DFT results

With r²SCAN+D3(BJ), we obtain for C2H12F6N6Ti [C2/m] (at 8 GPa) a volumetric mass density of 2.407 g/cm³, an average nearest-neighbour interatomic distance of 1.231 Å, a d_min(F–first shell) of 1.747 Å, a distance from F to its farthest first-shell neighbor of 2.084 Å and a volumetric change of -23.75 %.
Calculations on CaNb2Se6 [C2/m] with r2SCAN meta-GGA yield a volumetric mass density of 4.586 g/cm³, an average nearest-neighbour interatomic distance of 2.491 Å, a unit cell dimension a of 12.55 Å, a cell parameter along the b axis of 4.838 Å, a c of 9.235 Å and an interaxial angle β in the conventional cell of 115.4 °.
Calculations on CaSnS3 [Cmcm] with r2SCAN meta-GGA yield a volumetric mass density of 3.904 g/cm³, an average nearest-neighbour interatomic distance of 2.607 Å, a unit cell dimension a of 3.750 Å, a cell parameter along the b axis of 12.37 Å, a c of 9.350 Å and a ⟨d_NN⟩ (Ca site, 8-fold coordination) of 2.971 Å.
With DFT (PBEsol), we obtain for Heusler MnCo2Si (+2.4% (001) biaxial strain) a volumetric mass density of 7.598 g/cm³, an average nearest-neighbour interatomic distance of 2.426 Å, a d_min(Si–first shell) of 2.426 Å, a distance from Si to its farthest first-shell neighbor of 2.426 Å and a strain perpendicular to the (001) plane of -2.461 %.
With r2SCAN meta-GGA, we obtain for TaCoNiGa [F-43m] (remark: doubtful: a missing or small moment may come from starting with too little spin, or none) a volumetric mass density of 11.90 g/cm³, an average nearest-neighbour interatomic distance of 2.556 Å, a unit cell dimension a of 5.903 Å and a ⟨d_NN⟩ (Ga site, 8-fold coordination) of 2.556 Å.
With r2SCAN meta-GGA, we obtain for W2B3 [Cmcm] a volumetric mass density of 14.17 g/cm³, an average nearest-neighbour interatomic distance of 2.007 Å, a unit cell dimension a of 3.217 Å, a cell parameter along the b axis of 19.02 Å, a c of 3.067 Å and a d_avg (W site to first-shell neighbours) of 2.373 Å.
Calculations on MgAg2SiTeSe3 [Cc] with r2SCAN meta-GGA yield a volumetric mass density of 4.888 g/cm³, an average nearest-neighbour interatomic distance of 2.459 Å, a unit cell dimension a of 11.49 Å, a cell parameter along the b axis of 8.467 Å, a c of 8.836 Å and an interaxial angle β in the conventional cell of 90.26 °.
Calculations on Ti3TaTl2C2 [P3m1] with r2SCAN meta-GGA yield a volumetric mass density of 10.23 g/cm³, an average nearest-neighbour interatomic distance of 2.359 Å, a unit cell dimension a of 3.160 Å, a c of 14.21 Å and a ⟨d_NN⟩ (Tl site, 12-fold coordination) of 3.098 Å.
Calculations on HfZrIr2Co2Pb2 [P-4m2] with DFT (PBEsol) yield a volumetric mass density of 14.79 g/cm³, an average nearest-neighbour interatomic distance of 2.785 Å, a unit cell dimension a of 4.364 Å, a c of 6.995 Å and a ⟨d_NN⟩ (Pb site, 8-fold coordination) of 2.796 Å.
With r2SCAN meta-GGA, we obtain for Sc3Ga2N5 [I-4m2] a volumetric mass density of 4.314 g/cm³, an average nearest-neighbour interatomic distance of 2.039 Å, a unit cell dimension a of 3.340 Å, a c of 23.75 Å and a ⟨d_NN⟩ (Sc site, 4-fold coordination) of 2.095 Å.
With r2SCAN meta-GGA, we obtain for Ti2ZrMoC4 [C2/m] a volumetric mass density of 6.336 g/cm³, an average nearest-neighbour interatomic distance of 2.176 Å, a unit cell dimension a of 10.36 Å, a cell parameter along the b axis of 3.133 Å, a c of 5.428 Å and an interaxial angle β in the conventional cell of 100.2 °.
Calculations on AuInGa4Se8 [P-42m] with DFT (PBEsol) yield a volumetric mass density of 5.866 g/cm³, an average nearest-neighbour interatomic distance of 2.461 Å, a unit cell dimension a of 5.486 Å, a c of 11.50 Å and a ⟨d_NN⟩ (Au site, 4-fold coordination) of 2.577 Å.
With r2SCAN meta-GGA, we obtain for Ti3NbC2N2 [R-3m] a volumetric mass density of 5.907 g/cm³, an average nearest-neighbour interatomic distance of 2.145 Å, a unit cell dimension a of 3.061 Å, a c of 29.99 Å and a ⟨d_NN⟩ (Nb site, 6-fold coordination) of 2.214 Å.
Calculations on Sr3ZrTi2O9 [P-3m1] with DFT (PBEsol) yield a volumetric mass density of 5.237 g/cm³, an average nearest-neighbour interatomic distance of 2.118 Å, a unit cell dimension a of 5.614 Å, a c of 6.898 Å and a ⟨d_NN⟩ (Sr site, 12-fold coordination) of 2.811 Å.
With r²SCAN+D3(BJ), we obtain for Hf4Ni4BiSb3 [P21/m] a volumetric mass density of 10.15 g/cm³, an average nearest-neighbour interatomic distance of 2.561 Å, a unit cell dimension a of 8.085 Å, a cell parameter along the b axis of 6.311 Å, a c of 10.57 Å and an interaxial angle β in the conventional cell of 112.4 °.
With r2SCAN meta-GGA, we obtain for Ga7AlN4P4 [P3m1] a volumetric mass density of 4.620 g/cm³, an average nearest-neighbour interatomic distance of 2.085 Å, a unit cell dimension a of 3.524 Å, a c of 23.23 Å and a d_avg (Ga site to first-shell neighbours) of 2.108 Å.